We ran DFT (r2SCAN) on YScBe7 (space group R-3m) (elements: metals) and found that its formation energy of the most stable exchange antisite pair is 0.44 eV.

We ran r²SCAN+U+rVV10 on VF$_{4}$ (space group C2/c, no. 15) and found that its D$_{calc}$ is 3.22 g/cm³ and its decomposition energy (negative if stable) is 20 meV per atom. Experiment gives VF4 (hexagonal) a density of 3150 kg/m³.

We ran hybrid DFT (HSE06) on In$_{2}$GaAlAs$_{4}$ (space group P222$_{1}$, no. 17) and found that its calculated direct gap E$_{g}$^dir is 1.16 eV and its calculated band gap in the presence of spin-orbit coupling is 1.05 eV.

We ran DFT (r2SCAN) on Rh$_{2}$O$_{3}$ (space group R$\bar{3}$c, no. 167) and found that its cell volume per atom is 11 A^3/atom.

We ran r²SCAN+U on Co$_{35}$BO$_{35}$N (space group Pm, no. 6) and found that its compression modulus is 146 GPa.

When Rb2PtSnSe4 (space group I4/mcm) is calculated with r²SCAN+rVV10, the cell volume per atom is 29 A^3/atom.

We ran DFT (r2SCAN) on the (01-11) surface of Sr9Lu3ScGa2O18 (space group P-3c1) and found that its surface energy σ is 1.2 J m⁻².

When CsTh$_{2}$Sb$_{3}$ (space group P$\bar{3}$m1, no. 164) is calculated with hybrid DFT (HSE06), the calculated direct gap E$_{g}$^dir is 0.98 eV and the calculated band gap in the presence of spin-orbit coupling is 0.38 eV.

When a neutral Se vacancy in PtGe2Se6 (space group C2/m) (Se-rich) is calculated with r²SCAN+D4, the formation energy E$_{f}$ is 1.3 eV.

We ran DFT (r2SCAN) on YBi(BO$_{3}$)$_{2}$ (space group Pmn2$_{1}$, no. 31) and found that its cell volume per atom is 11 A^3/atom.

When NiPd$_{3}$ (space group I4/mmm, no. 139) is calculated with DFT (r2SCAN), the net spin moment is 0.5 μB per atom.

When RbNi$_{12}$CuZn$_{9}$Sb$_{2}$ (space group P4/nmm, no. 129) is calculated with DFT (r2SCAN), the D$_{calc}$ is 7.89 g/cm³, the decomposition energy (negative if stable) is 39 meV per atom, the atomisation energy per atom is 3.36 eV atom⁻¹ and the electronic density of states at the Fermi level N(E$_{F}$) is 0.44 per eV per atom.

We ran r²SCAN+U on TiSi$_{5}$O$_{12}$ (space group P2, no. 3) and found that its ΔE$_{f}$ is -3.1 eV atom⁻¹.

When Rb2LiSbCl6 (space group Fm-3m) is calculated with r²SCAN+rVV10, the ΔE$_{f}$ is -1.8 eV atom⁻¹.

We ran r²SCAN+rVV10 on (SF$_{6}$)(F$_{2}$) (space group R$\bar{3}$, no. 148) and found that its energy gain upon hole self-trapping is 0.64 eV, its hole polaron level depth (ε$_{pol}$ − E$_{VBM}$) is 1.27 eV and its hole polaron hopping barrier is 0.21 eV.

We ran band alignment in G0W0 (on r²SCAN's bands) on the (001) surface of Li$_{2}$(NH$_{3}$)$_{2}$AsH (space group P1, no. 1) (remark: from the mean of two unlike faces) and found that its ionisation energy of the most stable surface (G₀W₀) is 4.26 eV and its electron affinity from one-shot GW is 0.38 eV.

We ran DFT (r2SCAN) on KSr$_{2}$VO$_{5}$ (space group I4/mcm, no. 140) and found that its cell volume per atom is 15 A^3/atom.

When Ti4Co7Si4 (space group P-43m) is calculated with DFT (r2SCAN), the compression modulus is 208 GPa.

When the (10-12) surface of Zr3Ta2C2N2 (space group P-3m1) is calculated with DFT (r2SCAN), the surface energy σ is 2.4 J m⁻².

We ran r²SCAN+rVV10 on the (001) surface of BaBe$_{2}$As$_{2}$ (space group I4/mcm, no. 140) (remark: may be polar) and found that its surface energy σ is 1.1 J m⁻².

When the (010) surface of wurtzite-stannite Cu$_{2}$MnGeSe$_{4}$ is calculated with DFT (r2SCAN), the ionization potential (IP) is 5.1 eV.

We ran DFT (r2SCAN) on a neutral Zn vacancy in MgZn$_{2}$Ge$_{6}$As$_{8}$ (space group P4$_{3}$32, no. 212) (μ_Zn at the Zn-rich limit) and found that its formation energy E$_{f}$ is 2.5 eV.

When W$_{8}$CoAl (space group Cmmm, no. 65) is calculated with DFT (r2SCAN), the shear modulus of elasticity is 142 GPa and the Young's modulus E is 363 GPa.

We ran DD-RSH-CAM with spin-orbit coupling on Cu3PS4 (space group I-42m) and found that its calculated energy by which the lowest direct gap exceeds the band gap with the DD-RSH-CAM functional is 0.08 eV.